LaAl$_{3}$O$_{6}$ [C2/m, monoclinic], temperature: 300; DFT-r2SCAN; κ$_{L}$ along the highest-κ direction at 300 K (r2SCAN, BTE): 17.35 W/(m K); direction-averaged phonon thermal conductivity of the isotopically pure crystal at 300 K from the Boltzmann transport equation with r2SCAN: 15.50 W/(m K); four-phonon scattering fraction for heat-carrying modes at 300 K from the Boltzmann transport equation with r2SCAN: 4.2 %; phonon mean free path at 50% cumulative lattice thermal conductivity at 300 K (BTE, r2SCAN): 18.2 nm; aa component of the lattice thermal conductivity tensor at 300 K (BTE with r2SCAN force constants): 17.34 W/(m K); r2SCAN lattice thermal conductivity κ$_{L}$ in the b direction at 300 K from the phonon Boltzmann equation: 17.17 W/(m K)
ferroelectric orthorhombic hafnium dioxide; DFT-r2SCAN; κ$_{L}$ along the highest-κ direction at 300 K (r2SCAN, BTE): 12.35 W/(m K)
Mg$_{2}$Mn$_{3}$O$_{8}$ [C2/m, monoclinic], temperature: 300; DFT-r2SCAN (remark: without scattering by spins); κ$_{L}$ along the highest-κ direction at 300 K (r2SCAN, BTE): 22.79 W/(m K); direction-averaged phonon thermal conductivity of the isotopically pure crystal at 300 K from the Boltzmann transport equation with r2SCAN: 18.21 W/(m K); aa component of the lattice thermal conductivity tensor at 300 K (BTE with r2SCAN force constants): 13.63 W/(m K); r2SCAN lattice thermal conductivity κ$_{L}$ in the b direction at 300 K from the phonon Boltzmann equation: 19.23 W/(m K); phonon thermal conductivity along the c axis at 300 K from r2SCAN Boltzmann transport calculations: 22.77 W/(m K)
Hg2CdZnSe4 [P-42m], temperature: 300; r2SCAN+rVV10; κ$_{L}$ along the highest-κ direction at 300 K (r2SCAN, BTE): 0.82 W/(m K); direction-averaged phonon thermal conductivity of the isotopically pure crystal at 300 K from the Boltzmann transport equation with r2SCAN: 0.73 W/(m K); 4ph share of heat-carrying phonon scattering at T = 300 K in vdW-corrected r2SCAN: 44 %; phonon mean free path at 50% cumulative lattice thermal conductivity at 300 K (BTE, r2SCAN): 5.4 nm; aa component of the lattice thermal conductivity tensor at 300 K (BTE with r2SCAN force constants): 0.82 W/(m K); r2SCAN lattice thermal conductivity κ$_{L}$ in the b direction at 300 K from the phonon Boltzmann equation: 0.82 W/(m K)
Mg$_{4}$ZrN$_{4}$ [P$\bar{1}$, triclinic]; DFT-r2SCAN; κ$_{L}$ along the highest-κ direction at 300 K (r2SCAN, BTE): 8.08 W/(m K)
Sr$_{2}$AgCd$_{2}$V$_{3}$O$_{12}$ [I4$_{1}$/acd, tetragonal], temperature: 300; DFT-r2SCAN; κ$_{L}$ along the highest-κ direction at 300 K (r2SCAN, BTE): 1.23 W/(m K); direction-averaged phonon thermal conductivity of the isotopically pure crystal at 300 K from the Boltzmann transport equation with r2SCAN: 1.14 W/(m K); four-phonon scattering fraction for heat-carrying modes at 300 K from the Boltzmann transport equation with r2SCAN: 20.0 %; phonon mean free path at 50% cumulative lattice thermal conductivity at 300 K (BTE, r2SCAN): 3.1 nm; aa component of the lattice thermal conductivity tensor at 300 K (BTE with r2SCAN force constants): 1.09 W/(m K); r2SCAN lattice thermal conductivity κ$_{L}$ in the b direction at 300 K from the phonon Boltzmann equation: 1.09 W/(m K)
GeSi$_{3}$C$_{4}$ [Pmn2$_{1}$, orthorhombic], temperature: 300, grain: 20; DFT-r2SCAN; κ$_{L}$ along the highest-κ direction at 300 K (r2SCAN, BTE): 207.91 W/(m K); direction-averaged phonon thermal conductivity of the isotopically pure crystal at 300 K from the Boltzmann transport equation with r2SCAN: 235.13 W/(m K); four-phonon scattering fraction for heat-carrying modes at 300 K from the Boltzmann transport equation with r2SCAN: 1.0 %; phonon mean free path at 50% cumulative lattice thermal conductivity at 300 K (BTE, r2SCAN): 1017.6 nm; aa component of the lattice thermal conductivity tensor at 300 K (BTE with r2SCAN force constants): 199.80 W/(m K); r2SCAN lattice thermal conductivity κ$_{L}$ in the b direction at 300 K from the phonon Boltzmann equation: 185.00 W/(m K)
VBO$_{4}$ [I4$_{1}$/amd, tetragonal], temperature: 300; DFT-r2SCAN; κ$_{L}$ along the highest-κ direction at 300 K (r2SCAN, BTE): 45.41 W/(m K); direction-averaged phonon thermal conductivity of the isotopically pure crystal at 300 K from the Boltzmann transport equation with r2SCAN: 37.07 W/(m K); four-phonon scattering fraction for heat-carrying modes at 300 K from the Boltzmann transport equation with r2SCAN: 3.1 %; phonon mean free path at 50% cumulative lattice thermal conductivity at 300 K (BTE, r2SCAN): 65.1 nm; aa component of the lattice thermal conductivity tensor at 300 K (BTE with r2SCAN force constants): 32.56 W/(m K); r2SCAN lattice thermal conductivity κ$_{L}$ in the b direction at 300 K from the phonon Boltzmann equation: 32.56 W/(m K)
MgHgCd2S4 [I-42m]; r2SCAN+rVV10; κ$_{L}$ along the highest-κ direction at 300 K (r2SCAN, BTE): 2.10 W/(m K)
In6MoO12 [R-3]; DFT-r2SCAN; κ$_{L}$ along the highest-κ direction at 300 K (r2SCAN, BTE): 7.27 W/(m K)
Be$_{3}$TeSe$_{2}$ [P3$_{1}$, trigonal], temperature: 300; r2SCAN+rVV10; κ$_{L}$ along the highest-κ direction at 300 K (r2SCAN, BTE): 37.04 W/(m K); direction-averaged phonon thermal conductivity of the isotopically pure crystal at 300 K from the Boltzmann transport equation with r2SCAN: 53.59 W/(m K); four-phonon scattering fraction for heat-carrying modes at 300 K from the Boltzmann transport equation with r2SCAN: 5.0 %; phonon mean free path at 50% cumulative lattice thermal conductivity at 300 K (BTE, r2SCAN): 219.1 nm; aa component of the lattice thermal conductivity tensor at 300 K (BTE with r2SCAN force constants): 37.04 W/(m K); r2SCAN lattice thermal conductivity κ$_{L}$ in the b direction at 300 K from the phonon Boltzmann equation: 37.04 W/(m K)
Be2SiO4 [R-3], temperature: 300, grain: 20; DFT-r2SCAN; κ$_{L}$ along the highest-κ direction at 300 K (r2SCAN, BTE): 85.05 W/(m K); direction-averaged phonon thermal conductivity of the isotopically pure crystal at 300 K from the Boltzmann transport equation with r2SCAN: 63.69 W/(m K); four-phonon scattering fraction for heat-carrying modes at 300 K from the Boltzmann transport equation with r2SCAN: 2.5 %; phonon mean free path at 50% cumulative lattice thermal conductivity at 300 K (BTE, r2SCAN): 171.5 nm; aa component of the lattice thermal conductivity tensor at 300 K (BTE with r2SCAN force constants): 52.20 W/(m K); r2SCAN lattice thermal conductivity κ$_{L}$ in the b direction at 300 K from the phonon Boltzmann equation: 52.20 W/(m K)